Simulation summary

A P atom occupying a S lattice site (P_S) (site 3 of 5) in triclinic Zn7S5Te2 (P1, #1) (site fraction 1/10) was studied in HSE06 hybrid DFT (remark: doubtful: it includes the strain energy of another functional's geometry), where its substitution energy equals 2.27 eV.

Within DFT (PBEsol), a Pb atom occupying an In lattice site (Pb_In) (6-fold site) in hexagonal In7Sn3 (P6_3mc, #186) (site fraction 1/28) is found to have a substitution energy of 0.09 eV.

Within SCAN+rVV10, a C atom occupying an O lattice site (C_O) (4-fold site) in orthorhombic perovskite YGaO3 (site fraction 1/24) (remark: doubtful: it includes the strain energy of another functional's geometry) is found to have a substitution energy of 8.77 eV.

A Hf atom occupying an Y lattice site (Hf_Y) (8-fold site) in orthorhombic Y3TaO7 (Cmcm, #63) (site fraction 1/12) was studied in r2SCAN meta-GGA (remark: doubtful), where its substitution energy equals 2.71 eV.

Within r2SCAN meta-GGA, a Ge atom occupying a P lattice site (Ge_P) in tetragonal Ga3Al3N4P2 (P-4m2, #115) (site fraction 1/8) is found to have a substitution energy of 1.73 eV.

Within r2SCAN+SOC, W substituting for Ta (site 2 of 2) in TaSi2C3 (Cm) (1 in 6) is found to have a substitution energy of 1.17 eV.

A Nb atom occupying a Sc lattice site (Nb_Sc) in trigonal CaScPt2Ga2 (P-3m1, #164) (site fraction 1/6) was studied in HSE06 hybrid DFT, where its substitution energy equals 1.57 eV.

Within r2SCAN meta-GGA, Pb substituting for Pt in Pt2Si (I4/mmm) (1 in 16) is found to have a substitution energy of 4.22 eV.

Within BLYP, a Ta atom occupying a Nb lattice site (Ta_Nb) in trigonal NbWSi3C5 (P3m1, #156) (site fraction 1/4) (remark: doubtful: it includes the strain energy of another functional's geometry) is found to have a substitution energy of -0.19 eV.

An As atom occupying a Se lattice site (As_Se) in trigonal W2SSeTe2 (P3m1, #156) (site fraction 1/4) was studied in HSE06 hybrid DFT (remark: doubtful: it includes the strain energy of another functional's geometry), where its substitution energy equals 1.59 eV.

Within BEEF-vdW, an Ag atom occupying a Si lattice site (Ag_Si) in Zn2SiO4 phase II (site fraction 1/8) (remark: doubtful: it includes the strain energy of another functional's geometry) is found to have a substitution energy of 11.61 eV.

A Bi atom occupying a Sn lattice site (Bi_Sn) (site 6 of 6) in orthorhombic Si7GeSn6 (Imm2, #44) (site fraction 1/12) was studied in HSE06 hybrid DFT (remark: doubtful: it includes the strain energy of another functional's geometry), where its substitution energy equals 1.21 eV.

A vanadium atom occupying a W lattice site in tetragonal MgWRh6 (P4/mmm, #123) (site fraction 1/4) was studied in r2SCAN+SOC (remark: doubtful: it includes the strain energy of another functional's geometry), where its substitution energy equals -0.27 eV.

An In atom occupying a Sn lattice site (In_Sn) (site 1 of 2) in rhombohedral MgGeSn2O6 (R3, #146) (site fraction 1/8) was studied in MACE-MPA-0 (machine-learned potential), where its substitution energy equals -0.37 eV.

A N atom occupying an O lattice site (N_O) (site 6 of 8) in monoclinic Hf2WTiO8 (Pm, #6) (site fraction 1/16) was studied in BEEF-vdW (remark: doubtful: it includes the strain energy of another functional's geometry), where its substitution energy equals 2.16 eV.

Within r2SCAN+SOC, a Cd atom occupying a Mg lattice site (Cd_Mg) (8-fold site) in tetragonal Mg4Au5Cu (P4/mmm, #123) (site fraction 1/16) (remark: doubtful: it includes the strain energy of another functional's geometry) is found to have a substitution energy of 0.81 eV.